DFT results

Formula; Case; Method; Remark; Intrinsic coercive field from the maximum slope of the switching path, forward [MV/cm]; Theoretical intrinsic coercivity from the steepest slope of the polarization-reversal path, backward [MV/cm]
polar orthorhombic (Pca21) HfO2 with Y on 3.12% of the cation sites, Sc on 3.12% of the cation sites and compensating vacancies on 1.56% of the O sites; stress-free, one quasi-random Hf30YScO63 cell, uniform polarization reversal with oxygen crossing the cation planes, through Pbcm; DFT-PBEsol; "the same calculation in r2SCAN+rVV10 missed its lab check; real films switch at far lower fields"; 18.4; 18.4
polar Pca2₁ ZrO2 with cation-site Sc and anion-site F fractions of 12.5% and 6.25% respectively; stress-free, single Zr28Sc4O60F4 special quasirandom structure, collective polarization reversal through the Pbcm intermediate with oxygen crossing the cation planes; DFT (LDA); "the same calculation in r2SCAN+rVV10 missed its lab check; real films switch at far lower fields"; 13.7; 13.7
polar orthorhombic (Pca21) Hf0.5Zr0.5O2 with Ti on 18.8% of the cation sites; stress-free, one quasi-random Hf13Zr13Ti6O64 cell, uniform polarization reversal through the tetragonal structure; DFT-PBEsol; "the same calculation in r2SCAN+rVV10 missed its lab check; the tetragonal structure is distorted; real films switch at far lower fields"; 14.6; 10.6
Pca2₁ ZrO2 with 6.25% Ge on the cation sites; Zr30Ge2O64 SQS (one configuration), (001) film strained biaxially by +2%, collective polarization reversal, anions crossing the cation planes, Pbcm-mediated; DFT-PBEsol; "the same calculation in r2SCAN+rVV10 missed its lab check; real films switch at far lower fields"; 18.5; 18.7
Pca2₁ Hf0.5Zr0.5O2 with 6.25% Ge on the cation sites; (111) epitaxial film, biaxial strain of +1%, alloy modelled by one Hf15Zr15Ge2O64 SQS, spatially uniform switching via a tetragonal structure; DFT (LDA); "the same calculation in r2SCAN+rVV10 missed its lab check; the tetragonal structure is distorted; real films switch at far lower fields"; 8.7; 8.3
yttrium-doped wurtzite GaN (8.33% of cation sites); stress-free, one Ga44Y4N48 SQS, homogeneous ferroelectric reversal along the path through the layered-hexagonal nonpolar reference; r2SCAN+rVV10; "this method missed its lab check; real films switch at far lower fields"; 36.3; 36.2
polar orthorhombic (Pca21) Hf0.5Zr0.5O2 with Ca on 3.12% of the cation sites and compensating vacancies on 1.56% of the O sites; (001) film at -2% biaxial strain, one quasi-random Zr16Hf15CaO63 cell, uniform polarization reversal with the polar and spacer layers swapping roles; DFT-PBEsol; "the same calculation in r2SCAN+rVV10 missed its lab check; real films switch at far lower fields"; 10.3; 9.6
Mo-substituted orthorhombic Pca2_1 HfO2 (Mo on 12.5% of cation sites) compensated by vacancies on 6.25% of cation sites; σ = 0, one Hf26Mo4O64 SQS supercell, coherent polarization reversal with polar/spacer layer exchange; r2SCAN+rVV10; "this method missed its lab check; real films switch at far lower fields"; 11.9; 6.7